Simulation summary

formula & space group & theory & remark & E_mix (ref. Sr3In4O9 and Ca3In4O9, both R32) [meV per atom] \\
\hline
SrCa2In4O9 & R32 & HSE06 hybrid DFT & doubtful: the cell and its end members may not have kept one structure & -2.556 \\